Calculated properties

According to DFT-r2SCAN, a (111̄)-oriented surface of CoCuAg₂O₄ (P2/m) has a surface energy of 0.9 J/m². According to DFT-r2SCAN, a (110)-oriented surface of AlInLi₂Te₄ (I4̄) has a surface energy of 0.4 J/m². According to r2SCAN+rVV10, a (121)-oriented surface of GaAg₂BS₄ (I4̄) has a surface energy of 0.7 J/m². At the DFT-r2SCAN level, the (103) surface of YMgCo2Ni2 (Imm2) shows a surface energy of 1.8 J/m². At the DFT-r2SCAN level, a (100)-oriented surface of GaZnAgS₃ (C222₁) shows a surface energy of 0.6 J/m². At the DFT-r2SCAN level, the (010) surface of GeW2O8 (P2/c) shows a surface energy of 0.4 J/m². According to DFT-PBEsol, a (213)-oriented surface of Bi₂SnLa₄ (I4̄2d) has a surface energy of 0.9 J/m². According to DFT-r2SCAN, the (01-11) surface of EuGe2-type CaSi2 (P-3m1) has a surface energy of 0.7 J/m². At the DFT-r2SCAN level, a (101̄7)-oriented surface of LaLiSe₂ (R3̄m) shows a surface energy of 0.4 J/m². According to DFT-PBEsol, the (111) surface of ScNi2Al (Fm-3m) (no spin) has a surface energy of 1.9 J/m². At the r2SCAN+rVV10 level, the (102) surface of Ag2MgSiTe4 (I-42m) shows a surface energy of 0.4 J/m². According to DFT-r2SCAN, a (011̄5)-oriented surface of BiSn₂Ga (R3m) has a surface energy of 0.6 J/m². At the r2SCAN+rVV10 level, a (102)-oriented surface of Hg₂AgBSe₄ (I4̄) shows a surface energy of 0.3 J/m². At the DFT-r2SCAN level, a (112̄1)-oriented surface of langasite-type TaGa₃Ca₃Si₂O₁₄ shows a surface energy of 1.2 J/m². According to DFT-r2SCAN, the (001) surface of TlYTe4 (P4/nbm) (remark: may be polar) has a surface energy of 0.3 J/m². According to DFT-r2SCAN, the (110) surface of HfZr4N (C2/c) has a surface energy of 1.9 J/m².